α-cristobalite SiO2(101) with 4.9 single silanols per nm², O atom (in C7H9O2Si; bonded to C and Si; accepting an H bond from O) of the adsorbed product of the step O-SiPh(OMe)2* + H2O → O-SiPh(OH)(OMe)* + MeOH (earlier: SiPh(OMe)3 binds at O-H and loses OMe as MeOH), coverage 0.61 per nm² by HSE06 ΔSCF on r²SCAN+rVV10 geometries (remark: not checked against measurements; the product may have lower forms) -> core-level O 1s binding-energy shift (relative to O bonded to C and Si in gaseous SiPh(OMe)3) 0.18 eV
Ti(OiPr)4 adsorbed on 4H-SiC(0001), with one OH on each top Si atom, coverage 0.56 per nm², intact by r²SCAN+rVV10 (remark: not checked against measurements; an idealized termination) -> energy of adsorption, negative when adsorption is favorable -1.15 eV
rutile SnO2 (P42/mnm), N on O's site, charge +3, spin 1, about C1 symmetry, nucleus: Sn with 4 O at 1.92 to 2.07 Å and 1 N at 2.22 Å, 2.22 Å from the atom with the most spin by r²SCAN on HSE06 geometries (remark: this charge is never the stable one; the isotropic part lacks core polarization) -> Fermi contact term of the ¹¹⁹Sn hyperfine interaction -107 MHz, anisotropic ¹¹⁹Sn hyperfine coupling constant b (A∥ = a + 2b) -19.3 MHz
glassy InGaZnO4, O atom (neighbours Zn at 1.94 Å (which has 5 O), Zn at 2.06 Å (4 O), In at 2.08 Å (5 O), In at 2.17 Å (5 O)), quenched, defect-free, sample ID 1, 1 eV broadening applied, energy calibrant: measured ZnO peak by r²SCAN with a full core hole (remark: such values missed their lab check; a learned potential made the glass) -> O K-edge onset energy (σ = 0.25 Mb) 531.81 eV, centroid energy of the O K-edge absorption spectrum between 528 and 548 eV 538.55 eV, oxygen K-edge absorption peak energy (1st of 3 peaks) 534.4 eV, absorption peak position E_peak at the O K edge (peak 2 of 3) 536.0 eV, O K-edge absorption peak energy (3rd of 3 peaks) 538.7 eV
neutral Fe atom interacting with a neutral Sb atom in vacuum, b = 0 trajectory on the lowest electronic state found, as a function of relative translational energy by scalar-relativistic Hartree-Fock (remark: not checked against measurements) -> distance of closest approach at 3000 eV 0.4425 Å
Si(100)-(2×1), with one Cl on each dimer atom, reaction Cl* + SiH4 → H* + SiH3Cl, 1.18 nm² cell by optB88-vdW//r²SCAN+rVV10 (remark: r2SCAN+rVV10 missed its lab check on barriers) -> activation barrier relative to the adsorbed state 1.54 eV, ΔE‡ relative to the separated reactants 1.35 eV
monoclinic HfO2 (P21/c), La on Hf's site next to interstitial H, charge -1, spin 1/2, about C1 symmetry, nucleus: Hf with 7 O at 2.05 to 2.26 Å, 3.46 Å from the atom with the most spin by HSE06 (remark: hardly checked against measurements for such a metal; this charge is never the stable one; the orbital term is left out, and may be large; the isotropic part lacks core polarization) -> ¹⁷⁷Hf HFC principal value Aii (lowest in magnitude) 11.5 MHz, ¹⁷⁷Hf A-tensor eigenvalue of intermediate magnitude 12.6 MHz, ¹⁷⁷Hf principal hyperfine coupling constant (largest in magnitude) 13.0 MHz
electron ionization of gaseous C5F10O with neutral loss of (CF3)2CFCO to leave CF3⁺ and 2 free electrons, parent molecule: perfluoro(3-methyl-2-butanone) by B2GP-PLYP-D3(BJ)//ωB97X-D3(BJ) (remark: this method's mean absolute error is over its lab check's limit) -> Eth (thermochemical, 0 K) 12.39 eV
perovskite SrTiO3 with 7 Hf for Ti in 8 formula units, one quasi-random cell, stress-free, space group P-1, pseudocubic axes a ≤ b ≤ c, single domain at 0 K and fixed strain by r²SCAN+rVV10 with PBEsol's Born charges and ε∞ (remark: this method missed its lab check; omits the quantum motion that keeps real SrTiO3 non-polar) -> avg. static dielectric constant κ 42.2, total (electronic + ionic) dielectric constant along a 42.2, static dielectric constant along b 43.7, static permittivity εc 40.7
Ru (ruthenium metal) (P63/mmc), freestanding (11-20) thin film (t = 0.68 nm), 5-layer slab by r2SCAN (remark: magnetic here, unlike the bulk, perhaps spuriously; functionals differ widely on its moments) -> N(EF) 0.909 states/(eV atom)
VN (vanadium mononitride) (P-6m2), substitutional Al impurity at the N site by optB86b-vdW on r²SCAN geometries (remark: not checked against measurements; a structure wasn't relaxed in its final electronic state) -> E_sol(Al) vs. bulk Al and N2 9.43 eV
gaseous ReH4, name: rhenium tetrahydride by ωB97M-V//ωB97X-D3(BJ) -> multiplicity of the most stable spin state 2
pseudomorphic Ir on Al(111) by rev-vdW-DF2 (remark: the same calculation in r2SCAN+rVV10 missed its lab check on wetting) -> formation energy per atom of monolayer 1 relative to the unstrained bulk metal (negative = wetting) -0.23 eV, energy per atom to add ML 2, referenced to strain-free bulk metal 0.71 eV, energy per atom to add ML 3, referenced to strain-free bulk metal 0.04 eV, change in surface energy on adding the first monolayer, relative to the bulk metal -0.51 J/m2, average energy per atom to desorb the whole first monolayer as free atoms 7.93 eV, energy per atom to bury the first monolayer beneath the top substrate layer -0.90 eV
hexafluoroacetylacetone (enol) adsorbed on bare Co(0001), adsorbed as the whole molecule, 0.68 per square nanometre by r²SCAN+rVV10 -> energy cost of deforming the surface to its adsorbed geometry 0.28 eV, energy cost of distorting the adsorbate from its free geometry to its adsorbed geometry 2.61 eV, E_int between the deformed adsorbate and surface -4.79 eV, E_ads,nl (nonlocal dispersion part of the adsorption energy) -0.84 eV
Si-Ge bond-breaking step in wet etching of SiGe (modeled by the SiH(OH)2-GeH3 cluster) by liquid water, +3 explicit H2O, pure H2O, associative by ωB97M-V/C-PCM//B3LYP-D4 (remark: this method missed its lab check; in ωB97M-V/SMD it lies below a neighboring minimum, so is no barrier from that side) -> ΔG_TS1 relative to the sum of the isolated reactants (Si–O bond making, T = 25 °C) 54.8 kJ mol⁻¹, Gibbs free energy of TS3 (H transfer) relative to the separated reactants at 25 °C 77.3 kJ mol⁻¹, ΔG‡ of TS4 (H transfer) measured from the separated reactants at 25 °C 44.0 kJ mol⁻¹
the aqueous reaction NH2OH + GeH2(SiH3)2 → GeH2(ONH2)(SiH3) + SiH4, undissociated molecules at 1 mol/L in pure water, no explicit solvent by ωB97M-V/SMD//B3LYP-D4 (remark: checked against only a few measurements) -> ΔG of reaction (25 °C) 3.6 kJ mol⁻¹, electronic energy of reaction 10.3 kJ mol⁻¹
the aqueous cleavage of the Ge-H bond of Ge(SiH3)F2-H (a cluster model of SiGe) by HF2⁻, 3 further explicit waters, etchant at 1 mol/L, associative path by r²SCAN-D4/SMD//B3LYP-D4 (remark: this method missed its lab check) -> Gibbs free energy of the reactant complex relative to the separated reactants at 25 °C 11.8 kJ mol⁻¹, Gibbs free energy of the first intermediate (adduct) relative to the separated reactants at 25 °C 2.1 kJ mol⁻¹, G(INT2, adduct) − G(separated reactants) at 25 °C 45.3 kJ mol⁻¹, Gibbs energy of the third transition state relative to the separated reactants (Ge-H breaks and H transfer, 25 °C) 72.0 kJ/mol, Gibbs free energy of the product complex relative to the separated reactants at 25 °C -32.9 kJ mol⁻¹
Si0.5Ge0.5(100)-(2×1), with one H on each dimer atom, after replacing 6.5 H per nm² by Br, removal of one surface atom as GeBr4(g), periodic surface cell, 1.23 nm² in area by RPBE//r²SCAN+rVV10 (remark: not checked against measurements; an upper bound; one random arrangement of the alloy) -> E_removal (easiest site found, any ligands from the surface) 4.57 eV
W(110) (clean surface), reaction [CHO2]* + MoCl5 → Cl* + [CHO2]MoCl4* at a full inhibitor layer of HCOOH (bound by HCOOH → CHO2* + ½ H2; 7.4 per nm²), 1.48 nm² of surface per supercell by optB88-vdW//r²SCAN+rVV10 (remark: not checked against measurements) -> ΔE‡ relative to the separated reactants -0.45 eV, activation barrier relative to the adsorbed state 1.44 eV, ΔEr for forming the adsorbed products from the non-interacting reactants -1.33 eV
a-TiO2 with a surface OH coverage of 4.1 per nm², (2,4-dimethylpentadienyl)(ethylcyclopentadienyl)ruthenium adsorbed, 1.46 nm² of surface per supercell by transition-state theory on HSE06-D3(BJ)//r²SCAN+rVV10 (remark: not checked against measurements; one patch of a glass that a learned potential made) -> kB T² d ln k_des/dT for molecular desorption at 250 °C 1.57 eV, base-10 logarithm of the rate constant for desorption of the intact molecule in s⁻¹ at 150 °C -0.8, base-10 logarithm of the rate constant for desorption of the intact molecule in s⁻¹ at 250 °C 2.8, base-10 logarithm of the rate constant for desorption of the intact molecule in s⁻¹ at 350 °C 5.2, base-10 logarithm of the rate constant for desorption of the intact molecule in s⁻¹ at 450 °C 6.9
neutral Ar atom interacting with a neutral Ba atom in vacuum, lowest state found, referenced to the free atoms by scalar-relativistic MP2 (remark: not checked against measurements) -> interatomic potential energy U(r) at r = 0.9 Å 273.1 eV, interatomic potential energy U(r) at r = 1 Å 191.3 eV, interatomic potential energy U(r) at r = 1.1 Å 134.7 eV, interatomic potential energy U(r) at r = 1.2 Å 94.41 eV, interatomic potential energy U(r) at r = 1.3 Å 67.12 eV, interatomic potential energy U(r) at r = 1.4 Å 48.62 eV
bare Cu(100) slab, surface Cu atom (bonded to H and 8 Cu, and to Si of the adsorbate; 0.1 Å above the adsorbate-free surface's top heavy atom; Cu-Cu 2.47 to 2.68 Å, Cu-adsorbate Si 2.38 Å; one of 2 alike) beside reacted SiH4 (split into SiH2 (on Cu) and 2 × H (on Cu)), at a coverage of 0.99/nm² by r²SCAN on r²SCAN+rVV10 geometries (remark: other products may be lower) -> ground-state q_Bader(Cu) 0.04 e, atoms-in-molecules (AIM) charge on Cu with the core vacancy present and its charge counted 0.55 e
orthorhombic Pca2_1 HfO2:Si with Si on 6.25% of cation sites and the dopants put into adjacent cation planes in turn, the planes normal to the polar phase's c axis, variable-cell relaxation to zero stress, Hf30Si2O64 supercell by r²SCAN+rVV10 -> mean static relative permittivity at constant strain 21.8, εa at fixed strain (static, long axis) 18.0, κ along b (static, fixed strain) 23.2, polar-axis (c) static dielectric constant, strain-clamped 24.1
Ge-Si bond breaking by F⁻(aq) in SiGe modeled as a GeH(SiH3)(OH)-SiH3 cluster, 3 additional explicit water molecules, 1 M etchant, direct pathway without adduct formation by ωB97M-V/SMD//B3LYP-D4 (remark: this method missed its lab check; no saddle was found, so a constrained structure stands in for it) -> electronic energy of the first transition state relative to the separated reactants (Ge-F forms and Ge-Si breaks) 74.1 kJ/mol
gas-phase dissociative ionization e⁻ + MgCp(SH) → Mg(SH) + Cp⁺ + 2 e⁻ by ωB97M-V//ωB97X-D3(BJ) (remark: not checked against measurements) -> Eth (thermochemical, 0 K) 11.94 eV
polar Pca2₁ phase of Hf0.5Zr0.5O2 with 6.25 cat.% Ti, lattice-matched to the polar phase's (111) plane under -2% biaxial strain, own minimum-energy orientation, cation disorder from a single Hf15Zr15Ti2O64 SQS by r²SCAN+rVV10 -> ECN(Ti) 6.2, mean bond distance of Ti to its bonded neighbours 2.018 Å, ECN(Hf) 6.8, mean bond distance of Hf to its bonded neighbours 2.117 Å, ECN(Zr) 6.8, mean bond distance of Zr to its bonded neighbours 2.129 Å
one H2O molecule on free-standing monolayer 1H-WSe2 with two Se vacancies, one in each face and as close as they can be by RPBE-D3(0) on r²SCAN+rVV10 geometries (remark: r2SCAN+rVV10 missed its lab check on the few such cases measured; the molecule can also react with the sheet) -> physisorption energy (negative if bound) -0.332 eV
one Li atom on suspended single-layer 1H-WSe2 with one O substituting for Se on the upper side by r²SCAN+rVV10 (remark: this method missed its lab check) -> depth of the deepest binding site below the free-atom energy (positive if bound) 1.72 eV, energy at the penetration transition state, referenced to the free atom 2.27 eV, adsorption energy at the most stable site relative to bulk Li, negative if more stable than the bulk -0.10 eV, transition-state energy for passing through the sheet, relative to bulk Li 3.89 eV, most favourable site energy, adatom on the perfect sheet taken as zero -0.52 eV, relative energy of the pass-through transition state (zero: adatom on pristine sheet) 3.47 eV
AlN (wurtzite), B content 8.33% of cation sites, zero pressure, single Al44B4N48 SQS realization, uniform (no nucleation or domain walls) switching through the layered hexagonal structure by r²SCAN+rVV10 -> V‡ per cation site 19.03 Å³, c/a at the transition state 1.338, computed band-gap energy (at the transition state) 3.68 eV
the second transition state in the aqueous cleavage of the Si-N bond of Si(NH2)(OH)2-NH2 (a cluster model of silicon nitride) by acid hydrolysis with H3O⁺, 3 further explicit waters, etchant at 1 mol/L, associative path; at this point: H transfer by B3LYP-D4/C-PCM -> silicon–nitrogen separation along the bond to the leaving group 1.970 Å, imaginary frequency magnitude 518 cm^-1
a-In–Ga–Zn–O with cation ratio In:Ga:Zn = 2:1:2, Zn atom (with a share of the trapped electrons; neighbours O at 2.01, 2.14 and 2.16 Å; nearest metal In at 2.66 Å; 2.72 Å from the defect) at interstitial H (charge -1; as a hydroxyl; nearest metals Zn at 2.5 Å, In at 2.6 Å, Ga at 2.6 Å, Zn at 2.6 Å and Zn at 2.7 Å) by r2SCAN (remark: such values missed their lab check; a learned potential made the glass; it may ionize in a larger cell; metals trap two of the electrons, and in HSE06 such forms are almost never as stable as charge +1) -> C_Q(⁶⁷Zn) -11.4 MHz, EFG tensor asymmetry 0.56
O(2×1)/Mo(110) with threefold-hollow adsorption at θ_O = 0.5, Cl atom (bonded to Hf; one of 2 alike) of intact adsorbed HfCl4, at a coverage of 0.89/nm² by r²SCAN on r²SCAN+rVV10 geometries (remark: at best metastable, as a reacted form is lower) -> ground-state q_Bader(Cl) -0.59 e, atoms-in-molecules (AIM) charge on Cl with the core vacancy present and its charge counted 0.06 e, Bader electron gain ΔN of the adsorbate in response to core ionization (overestimates the transferred charge) 0.52